DFT results

At the r²SCAN level, Fe4NiPt3 intermetallic in C2/m shows an energy of formation of -0.28 eV/atom.
At the r²SCAN level, TiMo5Ga2 in P-4m2 shows a bulk modulus of 222 GPa.